Task: estimate the DFT-LDA result for In2IClBr4 [P1] (remark: doubtful: it includes the strain energy of another functional's geometry).
Answer: mixing energy relative to InClBr2 and InIBr2 in the Cm structure 0.789 meV per atom